According to DFT (PBE), the (11-20) facet of Ni2In-type MnNiGe (slab thickness = 4.1 Å) has a surface energy σ of 1.37 J/m2.
According to AM05, the (0001) facet of corundum-type titanium(III) oxide (slab thickness = 9.3 Å) has a surface energy σ of 1.82 J/m2.
At the DFT-LDA level, the (100) facet of orthorhombic Al₃P₂As [Pmn2₁, orthorhombic] (slab thickness = 7.9 Å) shows a surface energy σ of 1.03 J/m2.
According to DFT (PBEsol), the (100) facet of tetragonal CaN₂ (calcium diazenide) [I4/mmm, tetragonal] (slab thickness = 3.5 Å) has a surface energy σ of 0.62 J/m2.
At the DFT (PBE) level, the (001) facet of rock salt hafnium nitride (slab thickness = 4.5 Å) shows a surface energy σ of 1.51 J/m2.
According to PET-MAD-S 1.6 (machine-learned potential), the (110) facet of tetragonal BeZnSe₂ [I-42d, tetragonal] (slab thickness = 5.8 Å) has a surface energy σ of 0.52 J/m2.
At the PET-MAD-S 1.6 (machine-learned potential) level, the (0001) facet of hexagonal Hf₃Sb [P6₃/mmc, hexagonal] (slab thickness = 10.3 Å) shows a surface energy σ of 1.55 J/m2.
At the SevenNet-l3i5 (machine-learned potential) level, the (100) facet of orthorhombic CoP (cobalt monophosphide) [Pnma, orthorhombic] (slab thickness = 5.0 Å) shows a surface energy σ of 1.92 J/m2.
At the LAK level, the (11-20) facet of rhombohedral HgZnS₂ [R3m, rhombohedral] (slab thickness = 7.9 Å) (remark: doubtful: it includes the strain energy of another functional's geometry) shows a surface energy σ of 0.31 J/m2.
According to DFT (PBEsol), the (001) facet of tetragonal Hf₃C₂N [I4/mmm, tetragonal] (slab thickness = 20.6 Å) has a surface energy σ of 2.01 J/m2.
At the PET-OMat-S (machine-learned potential) level, the (010) facet of orthorhombic Cs₂Rb [Fmmm, orthorhombic] (slab thickness = 7.5 Å) shows a surface energy σ of 0.03 J/m2.
At the PET-OMAD-S (machine-learned potential) level, the (100) surface of K3AuGe4 [Pmmn] (13.1 Å film) shows a surface energy σ of 0.30 J/m2.
According to PET-OMat-S (machine-learned potential), the (110) surface of zinc-blende CdTe [F-43m] (6.8 Å film) has a surface energy σ of 0.21 J/m2.
At the DFT (PBE) level, the (11-20) surface of VNbCN [P3m1] (7.3 Å film) shows a surface energy σ of 2.54 J/m2.
According to DFT (PBE), the (10-10) surface of MgZnSe2 [P63mc] (7.2 Å film) has a surface energy σ of 0.42 J/m2.
According to DFT (r2SCAN), the (100) facet of monoclinic NiFe [C2/m, monoclinic] (slab thickness = 16.5 Å) (remark: doubtful: it includes the strain energy of another functional's geometry) has a surface energy σ of 2.10 J/m2.
According to DFT (r2SCAN), the (100) surface of D023 ZrAl3 [I4/mmm] (10.0 Å film) (remark: doubtful: it includes the strain energy of another functional's geometry) has a surface energy σ of 1.81 J/m2.
At the EAM (force field) level, the (11-20) facet of rhombohedral NiCu₂Al₄ [R3m, rhombohedral] (slab thickness = 6.9 Å) shows a surface energy σ of 1.26 J/m2.
At the PET-OMAD-S (machine-learned potential) level, the (10-10) facet of trigonal V₂N₃ [P-3m1, trigonal] (slab thickness = 4.8 Å) shows a surface energy σ of 2.26 J/m2.
At the DFT (PBEsol) level, the (110) facet of cubic MgLiSn [F-43m, cubic] (slab thickness = 9.0 Å) shows a surface energy σ of 0.47 J/m2.
At the DFT (r2SCAN) level, the (10-10) facet of trigonal ZrV₂N₃ [P-3m1, trigonal] (slab thickness = 7.8 Å) shows a surface energy σ of 1.89 J/m2.
At the DFT (PBEsol) level, the (010) facet of monoclinic Cu₂Al₃ [C2/m, monoclinic] (slab thickness = 17.5 Å) shows a surface energy σ of 1.25 J/m2.
At the DFT (PBEsol) level, the (010) surface of IrRhPd2 [C2/m] (4.1 Å film) shows a surface energy σ of 2.51 J/m2.
According to DFT (PBE), the (11-20) surface of Na3Cl2Br [P-6m2] (6.0 Å film) has a surface energy σ of 0.25 J/m2.
At the SevenNet-0 (machine-learned potential) level, the (100) facet of γ-triphosphorus pentanitride [Imm2, orthorhombic] (slab thickness = 6.5 Å) shows a surface energy σ of 2.50 J/m2.
At the DFT (PBE) level, the (11-20) facet of hexagonal Co₂AsI [P-6m2, hexagonal] (slab thickness = 10.8 Å) (remark: doubtful: it includes the strain energy of another functional's geometry) shows a surface energy σ of 0.35 J/m2.
According to MACE-MPA-0 (machine-learned potential), the (010) facet of orthorhombic RuCuBC [Amm2, orthorhombic] (slab thickness = 3.5 Å) has a surface energy σ of 1.38 J/m2.
At the DFT (PBEsol) level, the (100) facet of monoclinic LiNiO₂ (lithium nickel oxide) [C2/m, monoclinic] (slab thickness = 9.5 Å) shows a surface energy σ of 1.22 J/m2.
At the DFT-LDA level, the (11-20) surface of MgGeN2 [R3m] (9.6 Å film) (remark: doubtful: it includes the strain energy of another functional's geometry) shows a surface energy σ of 1.38 J/m2.
At the DFT (PBEsol) level, the (11-20) facet of O3-NaRhO₂ (slab thickness = 9.4 Å) shows a surface energy σ of 1.92 J/m2.
At the RPBE+D3 level, the (11-20) facet of hexagonal KSr₂AsI₂ [P-6m2, hexagonal] (slab thickness = 9.0 Å) (remark: doubtful: it includes the strain energy of another functional's geometry) shows a surface energy σ of 0.48 J/m2.
At the DFT (PBE) level, the (010) facet of monoclinic HgZn₃S₄ [Cm, monoclinic] (slab thickness = 9.8 Å) shows a surface energy σ of 0.26 J/m2.